B19 MoIr, under uniaxial strain of -3% in the [001] direction | MACE-MPA-0 (machine-learned potential) | lowest optical-branch frequency at the BZ center (negative for an imaginary mode): 104.1 cm-1
Hf1 O4 Sn1 [Pmmm, #47], with the lattice vectors of SnGeO4 | r2SCAN | lowest optical-branch frequency at the BZ center (negative for an imaginary mode): -154.7 cm-1